rhombohedral cesium hexafluorotantalate(V) (space group R-3m), using the RbTaF$_6$ cell parameters by DFT-HSE06 -> calculated energy gap 8.53 eV
tetragonal intermetallic Y$_2$Cu$_2$In (space group P4/mbm) by DFT-HSE06 (remark: doubtful: it includes the strain energy of another functional's geometry) -> ΔH$_f$ -0.43 eV/atom